NbTaYLaO8 (P2) | WC (remark: doubtful: it includes the strain energy of another functional's geometry) | formation energy: -3.27 eV per atom
Ga2Rh5As (Pbam), +1.5% biaxial strain in the (100) plane, other dimensions held | DFT (PBE) | density of electronic states g(E) within roughly 0.4 eV on either side of the Fermi level: 0.554 states/eV per atom
Ti2GeSi3 (C222), -1.2% uniaxial strain along [001] | MACE-MPA-0 (machine-learned potential) | elastic strain energy: 1.580 meV per atom | uniaxial stress (+ tensile, − compressive): -2.894 GPa
Ge2Pb3C3Sn2 (P3m1) | MACE-MPA-0 (machine-learned potential) | bulk elastic modulus: 61 GPa
HfMnO3 (R-3) | hybrid DFT (HSE06) | calculated VBM–CBM gap: 4.83 eV
PtAs2 (Pa-3) | DFT (PBEsol) (remark: doubtful: the gap is so narrow that the bands may be crossed or inverted) | calculated VBM–CBM gap: 0.04 eV [experimental value: band gap 0.55 eV]
SrCaTi2O6 (P4/mmm) | DFT (r2SCAN) (remark: doubtful) | formation energy: -3.42 eV per atom
SnNiV (Cmcm) | DFT (PBE) | largest on-site spin moment: 1.720 μB